Simulation summary

1. amorphous SiO2 with 4.1 OH per nm², reaction OctSH → C8H17S* + H* (by S-H scission, opening one of the surface's Si-O bonds; OctSH = 1-octanethiol), 2.90 nm² cell, gas at 10 Pa: transition-state theory on optB88-vdW//r2SCAN+rVV10 (remark: r2SCAN+rVV10 missed its lab check on sticking probabilities; a lower path may exist; one patch of a glass that a learned potential made; the product can fall back, so it assumes a further step that takes 1 s; the slab has a lower form; with estimated vibrations) log10 of the net turnover frequency in s⁻¹ at 150 °C, neglecting competing reactions -10.6, log10 of the net turnover frequency in s⁻¹ at 250 °C, neglecting competing reactions -11.0, log10 of the net turnover frequency in s⁻¹ at 350 °C, neglecting competing reactions -11.7, log10 of the net turnover frequency in s⁻¹ at 450 °C, neglecting competing reactions -12.2